At the optB88-vdW//rev-vdW-DF2 level, the reaction Hf(Cp)* → Hf(cyclo[CCHCHCHCH])* + H* on Hf/N-terminated HfN(100) (remark: this method puts whole depositions too far uphill) shows a ΔEr (each adsorbed species calculated separately) of -0.17 eV.
At the r²SCAN+rVV10//rev-vdW-DF2 level, the reaction CH4* → CH3* + H* on Sc/Si-terminated ScSi(010) (axes c < a < b) (remark: not checked against measurements) shows a ΔEr (each adsorbed species calculated separately) of -0.01 eV.
According to r²SCAN on r²SCAN+rVV10 geometries, the reaction Se-Se + HCl → Se-Cl + H-Se of one molecule with one Se-Se bond in non-crystalline As2Se3 (bond length 2.35 Å at one typical site, Se under attack bonded to 1 Se and 1 As, leaving Se to 1 Se and 1 As, inclined 103° to the bond) (remark: the same calculation in r2SCAN+rVV10 missed its lab check on reaction energies; a learned potential made the glass) has an overall reaction energy from the free gas molecule and guest-free glass to the product (negative if downhill) of 1.33 eV.
At the r²SCAN+rVV10 level, the etch step *TiBr2 + *Br → TiBr3(g) (the Ti is an adatom, and takes Br from the terrace) on (0001) surface of titanium carrying 3.4 Br per nm² on the terrace (A = 1.19 nm² per surface cell) (remark: not checked against measurements; r2SCAN+rVV10's magnetism here may be an artefact; the open-shell product is less sure) shows an energy change of reaction through to fully separated products of 5.17 eV and a product desorption energy of 5.06 eV.
At the rev-vdW-DF2 level, scission of TiCl* into Ti* and Cl* on a Ti5Si3(0001) surface exposing both Si and Ti (remark: this method puts whole depositions too far uphill; the program warned about an electronic state) shows a ΔEr (each adsorbed species calculated separately) of -0.40 eV.
According to rev-vdW-DF2//r²SCAN+rVV10, the ligand transfer F* + AlCl(CH3)2 → CH3* + AlFCl(CH3), which hands CH3 to the added Zr atom (originally bonded to 6 F) on β-ZrF4(100) bearing one additional ZrF4 unit (A = 1.54 nm² per surface cell) (remark: not checked against measurements; a surface atom is also pulled from its site) has an energy of the adsorbed product state with respect to the separated reactants of -1.14 eV.
According to rev-vdW-DF2, the decomposition of SiH3CH3* to CH3* + SiH3* on CH2CHCH2-covered Ni/Si-terminated NiSi(111) at 1.7 CH2CHCH2/nm² (lateral cell area: 1.16 nm²) (remark: not checked against measurements) has a ΔEr (each adsorbed species calculated separately) of -1.18 eV.
At the rev-vdW-DF2 level, the loss of one CH3CH(CH2)CH3 ligand from Al(CH3CH(CH2)CH3)3Cl* to form Al(CH3CH(CH2)CH3)2Cl* + CH3CH(CH2)CH3* on the Al-terminated Ni2Al3(10-11) facet (remark: this method puts whole depositions too far uphill) shows a ΔEr (each adsorbed species calculated separately) of -0.86 eV.
At the r²SCAN+rVV10//rev-vdW-DF2 level, the reaction SiHI3* → SiHI2* + I* on Si-terminated HfSi(210) (axes b < c < a) (remark: not checked against measurements; an adsorbate has partly split) shows a ΔEr (each adsorbed species calculated separately) of -0.88 eV.
At the rev-vdW-DF2 level, the elementary step Si2H6* → SiH3SiH2* + H* on RuSi(110) (CsCl structure, Ru/Si termination) precovered with 14.4 Si nm⁻² (lateral cell area: 0.97 nm²) (remark: not checked against measurements; the surface itself rearranges) shows a ΔEr (each adsorbed species calculated separately) of -0.46 eV.
According to r²SCAN+rVV10//rev-vdW-DF2, the reaction Ru(cyclo[CCHCHCHCHCH])(chd)* → Ru(chd)* + cyclo[CCHCHCHCHCH]* on Al/Ru-terminated RuAl(110) (chd: 1,3-cyclohexadiene) (remark: this method puts whole depositions too far uphill; an adsorbate's ring lies on the surface, and has nearly left its metal; the slab's lower magnetic state isn't used) has a ΔEr (each adsorbed species calculated separately) of 0.39 eV.
At the optB88-vdW//rev-vdW-DF2 level, surface decomposition of C2H5* to CH3CH* + H* on the Al termination of NiAl(100) (remark: not checked against measurements) shows a ΔEr (each adsorbed species calculated separately) of -0.20 eV.
According to r²SCAN+rVV10//rev-vdW-DF2, the dissociation of adsorbed Si2H6 into adsorbed SiH3SiH2 and H on the Cl-covered, Si-terminated NiSi2(111) surface (9.5 Cl nm⁻²) (lateral cell area: 1.15 nm²) (remark: not checked against measurements; the surface itself rearranges; the layer rearranges into a higher form than its reference, and a lower one may exist) has a ΔEr (each adsorbed species calculated separately) of 0.54 eV.
At the rev-vdW-DF2 level, the reaction of adsorbed MoCl4 with adsorbed hydrogen to form adsorbed MoCl3 and adsorbed HCl on Mo/Si-terminated tetragonal MoSi2(110) (remark: this method puts whole depositions too far uphill) shows a ΔEr (each adsorbed species calculated separately) of 1.56 eV.
According to rev-vdW-DF2, the reaction HCOO* → CO2* + H* on Ir(100) (remark: not checked against measurements) has a ΔEr (each adsorbed species calculated separately) of 0.07 eV.
According to RPBE//rev-vdW-DF2, the dissociation of adsorbed SiH2Cl2 into adsorbed SiHCl2 and H on the I-covered, Si-terminated NbSi2(10-12) surface (5.2 I nm⁻²) (lateral cell area: 1.53 nm²) (remark: not checked against measurements; the surface itself rearranges) has a ΔEr (each adsorbed species calculated separately) of -0.08 eV.
According to r²SCAN+rVV10//rev-vdW-DF2, the reaction Al(C2H5)2(dmap)* → Al(C2H5)(dmap)* + C2H5* on Al/Cu-terminated η2-CuAl(001) (axes b < c < a) (dmap: 1-dimethylamino-2-propoxide) (remark: this method puts whole depositions too far uphill) has a ΔEr (each adsorbed species calculated separately) of -0.06 eV.
According to HSE06-D3(BJ)//r²SCAN+rVV10 with a ωB97M-V cluster correction, the reaction (O)2AlCl* + H2O → (O)2Al(OH)* + HCl (co-reactant's ligand exchange; following O-H* + AlCl3 → O-AlCl2* + HCl and then O-H* + O-AlCl2* → (O)2AlCl* + HCl; the grafted Al is bonded to two O and one OH of the surface) on a-SiO2 slab with a surface OH concentration of 4.1 per nm² (lateral cell size 1.45 nm²) (remark: not checked against measurements; one patch of a glass that a learned potential made) has a reaction energy with reactants and products at infinite separation of 0.51 eV, a pre-desorption reaction energy E_rxn (vs. separated reactants) of 0.25 eV and a desorption energy of the gas-phase product of 0.26 eV.
According to RPBE//r²SCAN+rVV10, the etch step (*Si)2(*SiH)Si(OH) + HBr(g) → (*Si)2SiBr(OH) + *SiH2 (HBr breaking the Si-Si dimer bond) on Si(100)-(2×1) with mixed OH/H termination, one OH and one H on every dimer, all OH on a common side of the row (A = 1.18 nm² per surface cell) (remark: not checked against measurements; the surface is metastable, as it has a lower form) has a reaction energy from the separated reactants to the product of -0.24 eV.
At the RPBE//r²SCAN+rVV10 level, the etch step *InCl2 + Cl2(g) → *InCl2-Cl + Cl (on 1 P), where Cl is shared with In (Cl2 splitting its Cl-Cl bond; once the site has reacted with 2 Cl2) on InP (110) surface, no adsorbates (A = 1.47 nm² per surface cell) (remark: not checked against measurements; the reference surface relaxed to a lower form) shows a reaction energy from the separated reactants to the product of -2.14 eV.
At the RPBE//r²SCAN+rVV10 level, the reaction O-H* + MgCp2 → O-Mg(C5H5)* + CpH (first ligand exchange) on hydroxylated wurtzite ZnO(10-10), with 3.0 terminal OH, 3.0 bridging OH and 3.0 H2O per nm² (1.34 nm² cell) (remark: not checked against measurements) shows a reaction energy ΔE, separated reactants → separated products, at the most favorable site found of -0.64 eV.
At the rev-vdW-DF2//r²SCAN+rVV10 level, the reaction H* + H* → H2(g) (recombinative desorption) at two bonded surface atoms (Ga-H and Sb-H) on otherwise clean GaAs(110) (1.35 nm² cell) (remark: not checked against measurements) shows a net reaction energy to the desorbed, separated products of -0.27 eV, a reaction energy ΔE before by-product desorption, products adsorbed of -0.32 eV and a desorption energy of the gaseous product of 0.04 eV.
At the rev-vdW-DF2//r²SCAN+rVV10 level, the reaction GaCl3(g) → GaCl2* + Cl* (dissociative adsorption; GaCl2 goes to the N rest atom and Cl to the Al adatom) at an adatom and the nearest rest atom (bare Al and bare N) on clean AlN(000-1) surface with aluminum adatoms in a (2×2) arrangement (lateral cell area of 1.00 nm²) (remark: not checked against measurements; other bonds change too) shows a reaction energy relative to the separated reactants of -4.53 eV.
According to PBE0-D3(BJ) on r²SCAN+rVV10 geometries, the reaction Si-O + H2S → Si-SH + H-O of one molecule with one Si-O bond in phosphosilicate glass (PSG) with P:Si = 1:8 (Si32P4O74 model) (single typical site: bond length 1.62 Å, Si under attack with 4 O neighbors, departing O with 2 Si neighbors and a bond angle of 141°) (remark: the same calculation in r2SCAN+rVV10 missed its lab check on reaction energies; the glass is a bond-switching model; other bonds change too) has an overall reaction energy from the free gas molecule and guest-free glass to the product (negative if downhill) of 1.51 eV.